Computed values

When iron substituting for yttrium (Fe_{Y}) in cubic yttrium oxide in Ia-3 (charge +1, spin 2, on the Y site with 6 O at a mean 2.28 Å, about Ci symmetry, nucleus: Y with 6 O at 2.23 to 2.43 Å, 3.47 Å from the atom with the most spin, mean of 2 alike) is calculated with PBEsol on HSE06 geometries (remark: hardly checked against measurements for such a metal; the isotropic part lacks core polarization), the isotropic HFCC of ⁸⁹Y is -1.40 MHz and the anisotropic ⁸⁹Y hyperfine parameter b (A∥ = a + 2b) is -0.24 MHz.